Computed values

At the DFT (r2SCAN) level, tetragonal CrNb$_{15}$O$_{13}$ (P4/nmm) shows a density of 7.42 g/cm³, an energy above competing phases of 14 meV/atom, a cohesive energy of 6.70 eV/atom and a states at Fermi level of 0.36 per eV per atom.
According to r2SCAN+rVV10, rhombohedral FeGeTe$_3$ (R$\bar{3}$) has a volume of 27 Å³/atom.